First-principles data

Q: What does transition-state theory on optB88-vdW//r2SCAN+rVV10 give for tris(tert-butoxy)(hydroxy)silane adsorbed on a full inhibitor layer of (dimethylamino)trimethylsilane (bound by SiMe3(NMe2) + H* → SiC3H9* + C2H7N; 2.8 per nm²), less one molecule per cell, on amorphous SiO2 with 4.1 OH per nm² (1.45 nm² cell) (remark: not checked against measurements; one patch of a glass that a learned potential made; the slab has a lower form; with estimated vibrations)?
A: The Arrhenius parameter E_a of molecular desorption at 250 °C is 1.18 eV, the 150 °C rate constant for desorption as the intact molecule, as log10(k/s⁻¹) is 5.5, the 250 °C rate constant for desorption as the intact molecule, as log10(k/s⁻¹) is 8.3 and the 350 °C rate constant for desorption as the intact molecule, as log10(k/s⁻¹) is 10.1.